Computed values

According to transition-state theory on r2SCAN+rVV10, the reaction Ru(tmm)(CO)3 → Ru(tmm)(CO)2* + CO* (Ru(tmm)(CO)3 = tricarbonyl(trimethylenemethane)ruthenium) at a full inhibitor layer of (dimethylamino)trimethylsilane (bound by SiMe3(NMe2) → SiC5H14N* + ½ H2; 1.9 per nm²) on clean Ru(0001) (10 Pa gas pressure, 1.57 nm² cell) (remark: not checked against measurements; from a constrained structure, not a true saddle; the inhibitors move aside, over an unknown barrier; the inhibitors turn to a higher form, which may not be needed; the top may be a constrained point on the way into the layer; with estimated vibrations) has an Arrhenius activation energy of the reaction from the adsorbed state at 250 °C of 1.11 eV and a common logarithm of the forward reaction rate coefficient (per second, from the adsorbed state) at 250 °C of 1.3.
At the transition-state theory on HSE06-D3(BJ)//r2SCAN+rVV10 level, the reaction Ru(tmm)(CO)3 → Ru(tmm)(CO)2* + CO (Ru(tmm)(CO)3 = tricarbonyl(trimethylenemethane)ruthenium) at a full inhibitor layer of (dimethylamino)trimethylsilane (bound by SiMe3(NMe2) → SiMe3(NMe2)*; 0.9 per nm²) on amorphous Al2O3 bearing 7.2 fluorine atoms per square nanometer (10 Pa gas pressure, 1.11 nm² cell) (remark: not checked against measurements; one patch of a glass that a learned potential made; the slab has a lower form; with estimated vibrations) shows an Arrhenius activation energy of the reaction from the adsorbed state at 250 °C of 1.83 eV, a common logarithm of the forward reaction rate coefficient (per second, from the adsorbed state) at 250 °C of -3.7, a log10 of the reverse rate constant in s⁻¹ at 250 °C of 12.1 and a lg of the reactive collision probability at the surface at 250 °C of -13.6.